{"compound": "Cr on the Al site at the 180° domain boundary on the (21-30) plane in wurtzite AlN", "system": "IDB* structure, kink-kink separation 2.5 cells, kink-mediated wall motion using the existing kinks, defect charge state q = 0, areal density 1/(82 Å²) on the wall", "method": "r2SCAN+rVV10", "shortest bond of Cr (at its best place at the wall) [Å]": 1.95, "Bader charge of Cr (at its best place at the wall) [e]": 1.58, "magnetic moment of Cr (at its best place at the wall) [μB]": 2.62, "shortest bond of Cr (in its preferred domain) [Å]": 1.95, "Bader charge of Cr (in its preferred domain) [e]": 1.59, "magnetic moment of Cr (in its preferred domain) [μB]": 2.60}